With CCSD(T)//ωB97X-D3(BJ), we obtain for the gas-phase dissociation SnH2(C2H4) → SnH2 + C2H4 (remark: not checked against measurements) a bond strength (BDE, 0 K) of 0.50 eV.
With r²SCAN+rVV10//rev-vdW-DF2, we obtain for MoCl5 adsorbed on Mo(110) precovered with 3.6 CH3 per nm² (1.12 nm² cell) (remark: the same calculation in rev-vdW-DF2 missed its lab check on clean surfaces; a bond is so stretched that an adsorbate may be little more than its pieces; an adsorbed state may be short-lived; it may split as it lands) an adsorption energy ΔE_ads (exothermic negative) of -6.69 eV and a change in adsorbate binding energy from the clean surface (positive = weakened, negative = strengthened) of 0.26 eV.